Calculated properties

Sc6CSe3S2 (C2/m) by r²SCAN -> absorption of a small sphere in water (400 to 700 nm) 16 μm²/μm³, absorption of a small sphere in water (700 to 1350 nm) 15 μm²/μm³
hexagonal Hf$_{2}$RuTa$_{3}$ (P6$_{3}$/mmc, hexagonal) by r²SCAN -> absorption of a small sphere in water (400 to 700 nm) 14 μm²/μm³, absorption of a small sphere in water (700 to 1350 nm) 3.3 μm²/μm³